NaAg₃Ti₂Se₆ in Cm, No. 8 by G₀W₀@r2SCAN → lifetime of electrons 15 eV above the conduction bottom by G0W0 0.47 fs
MgHgCd₂S₄ in I4̄2m, No. 121 by G₀W₀@r2SCAN → lifetime of electrons 15 eV above the conduction bottom by G0W0 0.68 fs
Na4PoO5 in P-1 by G₀W₀@r2SCAN → lifetime of electrons 15 eV above the conduction bottom by G0W0 2.51 fs